formula  space group  system  method  remark  result
reaction Ti(N(CH3)2)3(Cp)* → Ti(CH3NCH2)(N(CH3)2)2(Cp)* + H* on Si-terminated C54-TiSi2(111) precovered with 8.8 Cl per nm²  -  supercell area of 1.82 nm²  r2SCAN+rVV10//rev-vdW-DF2  the same calculation in rev-vdW-DF2 missed its lab check on clean surfaces' barriers; the surface itself rearranges; counts from the reactant's rearranged layer; may include a further rebuilding of the surface; only an estimate, as no saddle converged; it binds differently on the clean surface  transition-state energy relative to that on the clean surface, both referenced to the gas phase -0.28 eV
cubic ordered AlSb0.125As0.875  F-43m  silicon-for-arsenic substitution, ordered alloy, Wyckoff 4b, NN: 4 Al, d_avg = 2.48 Å, growth limit of lowest defect formation energy, Δμ(Si) = 0 eV, Δμ(As) = -1.25 eV vs. elements  r2SCAN with HSE06 band edges + a hydrogenic model with r2SCAN's band mass  not checked against measurements  defect formation energy at the valence band maximum (q = 0) 1.44 eV
gas-phase abstraction TS connecting the reactants SiCl(CH3)3 + NH2 to the products SiCl(CH2)(CH3)2 + NH3  -  reaction path with 2S+1 = 2  ωB97X-D3(BJ)  -  r(C–H) for the bond being broken 1.30 Å; C-H Mayer bond order (breaking bond) 0.55; forming N–H bond length 1.29 Å; Mayer's bond order for the nascent nitrogen-hydrogen bond 0.52
amorphous In-Zn oxide (In:Zn = 1:1)  -  O atom (bonded to 2 In and 2 Zn; 1.60 Å from the defect) at an O vacancy holding two H (charge +2; as one H on metal and a hydroxyl; the missing O was bonded to 3 In and 1 Zn; nearest metals Zn at 1.8 Å, In at 2.2 Å, In at 2.3 Å, In at 2.8 Å and In at 3.0 Å)  LAK on r2SCAN geometries  such values missed their lab check; a learned potential made the glass  ¹⁷O NMR quadrupolar coupling parameter C_Q 1.78 MHz
ordered Hf0.5Zr0.5O2  Pc  hydrogen–tungsten complex (H_i–W_Hf), polar orthorhombic phase, Hf and Zr in alternate (001) planes, charge +1, spin 1, about C1 symmetry, nucleus: Zr with 7 O at 2.03 to 2.27 Å, 3.37 Å from the atom with the most spin  PBEsol on HSE06 geometries  -  site spin magnetisation (Voronoi-cell integration) 0.011 electrons
hydroxylated wurtzite ZnO(0001) with a bridging OH density of 5.6 × 10¹⁴ cm⁻²  -  C atom (in C2H5OZn; bonded to 3 H and C) of the adsorbed product of the step O-ZnEt* + H2O2 → O-Zn(OEt)* + H2O (earlier: ZnEt2 binds at O-H and loses Et as C2H6), adsorbed at a surface density of 0.92 × 10¹⁴ per cm²  HSE06 ΔSCF on r2SCAN+rVV10 geometries  its lab check passed, but had no case like this; the slab has an unscreened polarization field; the slab's own field lowers the top's lines by roughly 0.2 eV against the substrate's; the product may have lower forms  binding energy E_b of the carbon 1s level with respect to the vacuum level of the surface without adsorbates (calibrated to one measured line) 288.23 eV
tetragonal (P42/nmc) Hf0.25Zr0.75O2 with Sc on 12.5% of the cation sites and compensating vacancies on 3.12% of the O sites  -  stress-free, one quasi-random Zr21Hf7Sc4O62 cell  DFT-HSE06  not checked against measurements  minimum pseudocubic lattice parameter 5.067 Å; second-longest pseudocubic lattice parameter 5.069 Å; pseudocubic long-axis length 5.137 Å
nitrogen on the oxygen site near the interface of a-Al2O3 on a-In3GaZn2O8  -  0.1 Å from interface 1 in a-In3GaZn2O8, coordinated by 1 Al, 1 Ga and 1 In  DFT-HSE06  one site in one model; its depth differs with its charge; this method missed its lab check  isotropic 14N hyperfine parameter at the most spin-polarized atom in charge state +4 15.2 MHz
c-boron nitride  -  beryllium–beryllium complex (Be_B–Be_B), most stable geometry for each charge state  DFT-r2SCAN  not checked against measurements  minimum eigenvalue of the elastic dipole tensor P(q = -1), electron chemical potential at the VBM (positive for a defect that expands the host) 6.1 eV; second-largest principal value of the elastic dipole tensor P_ij at q = -1 with the Fermi level at the valence band edge (positive sign for expansion) 15.9 eV; highest elastic dipole principal value for the defect with charge -1, Fermi level at the top of the valence band (expansion positive) 17.8 eV
O vacancy with added H and OH near the interface of SiO2 on the polar faces of 4H-SiC  -  a-SiO2, 0.9 Å from interface 1 with the Si-terminated (0001) face of 4H-SiC  DFT-r2SCAN  one site in one model; a lower structure may be missing; the same calculation in HSE06 missed its lab check  defect level (+2/+1) above E_V of 4H-SiC 0.48 eV; defect level (+1/0) above E_V of 4H-SiC 1.75 eV
SiH2CH3 adsorbed on Si-terminated NiSi2(111) precovered with 5.2 CH3 per nm²  -  1.15 nm² cell  r2SCAN+rVV10//rev-vdW-DF2  the same calculation in rev-vdW-DF2 missed its lab check on clean surfaces  formation energy referenced to gas-phase CH4, SiH4 and H2 -0.33 eV; change in adsorption energy relative to the clean surface (positive = weaker binding) 0.25 eV
α-cristobalite SiO2(101) with 4.9 single silanols per nm²  -  reaction Ga-O-H* + ZnEt2 → Ga-O-ZnEt* + C2H6 (next cycle's ligand exchange; following O-H* + GaMe3 → O-GaMe2* + CH4 and then O-GaMe2* + H2O → O-GaMe(OH)* + CH4 and then O-GaMe(OH)* + H2O → O-Ga(OH)2* + CH4; the grafted Ga is bonded to one O and one OH of the surface), 1.63 nm² cell  r2SCAN+rVV10  the starting surface has a lower form  ZPE correction to the activation energy relative to the adsorbed state -0.12 eV; ZPE correction to the TS energy (relative to separated reactants) -0.07 eV; ZPE correction to the pre-reaction adsorption energy 0.05 eV; zero-point contribution to the reaction energy, with reactants and products each at infinite separation 0.05 eV
V_O near the a-Y2O3/a-SiO2 interface  -  4.3 Å from interface 1 in a-SiO2, coordinated by 2 Si  HISS  one site in one model; not converged with the cell's size; the same calculation in HSE06 missed its lab check  ε(+2/0) − E_VBM, a-Y2O3 2.08 eV
amorphous In-Ga-Zn-O (In:Ga:Zn = 2:3:1)  -  O atom (bonded to 2 In and 1 Ga at 1.85 to 2.14 Å), pristine, quenched model 7  HSE06 on r2SCAN geometries  such values missed their lab check; a learned potential made the glass  ¹⁷O NMR quadrupolar coupling parameter C_Q 4.42 MHz
m-hafnia  -  copper–strontium complex (Cu_i–Sr_Hf), charge 0, spin 1/2, about C1 symmetry, nucleus: O with 1 Cu at 1.93 Å and 3 Hf at 2.12 to 2.21 Å, 1.93 Å from the atom with the most spin  PBEsol on HSE06 geometries  the sign means little, as η is near 1  electric quadrupole interaction constant eQV_zz/h of O-17 -3.51 MHz
amorphous indium-zinc oxide (2:1 In:Zn)  -  O atom (neighbours Zn at 2.06 Å (which has 4 O), In at 2.12 Å (5 O), In at 2.16 Å (5 O), In at 2.52 Å (6 O); 1.9 Å from the defect) at an O vacancy (charge +2; the missing O was bonded to 3 In; nearest metals In at 1.9 Å, In at 2.2 Å, In at 2.5 Å, In at 3.0 Å and In at 3.2 Å)  LAK ΔSCF on r2SCAN geometries  not checked against measurements; a learned potential made the glass; without the cell's charged background, about 0.2 eV higher per unit of positive charge  O 1s BE shift vs. mean O BE of the defect-free film 0.18 eV
polar orthorhombic (Pca21) ZrO2 with Ce on 12.5% of the cation sites  -  (001) film at +2% biaxial strain, one quasi-random Zr28Ce4O64 cell, uniform polarization reversal through the tetragonal structure  DFT-PBEsol  not checked against measurements  E_reversed − E_initial (dopants fixed in place) 2.1 meV per formula unit; switched charge density along c divided by two (P_s) 41.1 μC/cm2
amorphous In-Ga-Zn oxide (In:Ga:Zn = 1:2:1)  -  In atom (bonded to 5 O; 2.86 Å from the defect) at interstitial H (charge +1; as a hydroxyl; nearest metals Zn at 2.2 Å, Zn at 2.6 Å, Ga at 2.7 Å, Ga at 2.8 Å and In at 2.9 Å)  LAK on r2SCAN geometries  such values missed their lab check, which had only other elements; a learned potential made the glass; the sign means little, as η is near 1  quadrupole coupling constant C_Q of ¹¹⁵In 305 MHz
amorphous Ga-Zn oxide (Ga:Zn = 1:5)  -  Zn atom (bonded to 4 O at 1.92 to 2.00 Å), defect-free, quenched sample 5  DFT-r2SCAN  such values missed their lab check; a learned potential made the glass  ⁶⁷Zn quadrupolar coupling constant C_Q -12.2 MHz; η_Q 0.41
wurtzite aluminum nitride  P6_3mc  vacancy–calcium complex (V_Al–Ca_Al), μ_tot(q = +2) = 2 μB, μ_tot(q = +1) = 1 μB  DD-r2SCAN  the same atoms are lower as another defect; such barriers missed their lab check, and real ones can be far lower  height of the crossing point above the initial-state minimum in the configuration coordinate diagram, hole capture at q = +1 0.05 eV; ΔE_b for h⁺ capture (Marcus), initial charge state +1 0.06 eV
monoclinic gallium(III) oxide  -  vacancy–carbon complex (V_O–C_O), 3-fold Ga-coordinated O site (mean distance 1.91 Å) and 4-fold Ga-coordinated O site (mean distance 2.01 Å), total magnetic moment 0 μB for q = 0 and 1 μB for q = -1  DFT-r2SCAN  one charge is never the lowest (negative U)  configuration coordinate displacement ΔQ for the 0/-1 transition 10.00 amu^½ Å; maximum atomic displacement between charge states 0 and -1 1.13 Å
polar orthorhombic (Pca21) Hf0.5Zr0.5O2 with Sr on 6.25% of the cation sites and W on 6.25% of the cation sites  -  unstressed, a single quasi-random Hf14Zr14Sr2W2O64 supercell, uniform P reversal in which polar and spacer layers trade places  DFT-r2SCAN  the same calculation in r2SCAN+rVV10 missed its lab check; real films switch at far lower fields  intrinsic coercive field from the maximum slope of the switching path, forward 5.0 MV/cm; intrinsic coercive field for backward switching, from the steepest slope of the energy path 8.3 MV/cm
Si2N2O glass  -  reaction Si-N + HCl → Si-Cl + H-N of one molecule with one Si-N bond, one site chosen for a low-lying product: 1.87 Å bond, attacked Si with 1 O and 3 N neighbors, leaving N with 3 Si neighbors, angles to the bond 89° and 153°  PBE0-D3(BJ) on r2SCAN+rVV10 geometries  barely checked against measurements; a learned potential made the glass; probably about 0.2 eV too low, to judge by coupled cluster on molecules  ΔE‡ (relative to the separated gas molecule and glass) 1.47 eV; reaction barrier measured from the molecule's most stable state beside the bond 1.41 eV
Ru(0001) surface with a (2×2) overlayer of O in hcp hollows at 0.25 ML coverage  -  band of the Pt-C stretch of CH bonded to two C and Pt (mixed with the skeletal bend at CH bonded to two C and Pt; one mode per cell) at the reacting site after the step Pt(MeCp)Me3 → C9H15Pt* + H* (Pt(MeCp)Me3 dissociates at a C-H bond of the ring's methyl), 1.0 nm² surface cell  rev-vdW-DF2  such values missed their lab check in r2SCAN+rVV10; the product may have lower forms  harmonic vibrational frequency 302 cm⁻¹